Simulation summary

## SnBrI (space group Pnma, No. 62), +0.5% biaxial strain in the (001) plane
DFT (LDA) results
theoretical band gap: 2.2 eV